First-principles data

Formula & Space group & Theory & Remark & top zone-centre optical mode [1/cm] \\
\hline
Ga3Ag2 & P-3m1 & PBE & without LO-TO splitting & 152 \\
copper chromium disulfide (CuCrS2) & R3m & r2SCAN & without LO-TO splitting & 409 \\
rock-salt lanthanum monotelluride & Fm-3m & PBE & without LO-TO splitting & 146 \\
Al2NbTi & Pmmm & MACE-MPA-0 (machine-learned potential) & without LO-TO splitting & 305 \\